TASK on r²SCAN geometries gives GaN (P63mc) with Zr on 2.78% of the Ga sites (1.2×10²¹ cm⁻³) (periodic array of neutral dopants, at the undoped r2SCAN lattice, no spin-orbit coupling) (remark: not checked against measurements) a mean energy of the lowest Zr d level in the conduction band above the valence band edge of 4.62 eV, a lower band edge of the lowest Zr d resonance in the conduction band, referenced to the valence band maximum of 4.51 eV, an E_top of the lowest Zr d level in the CB above Ev of 4.72 eV, a lowest CB Zr d level occupation of 0.0 % and a localization on Zr of the lowest Zr d level in the CB of 70 %.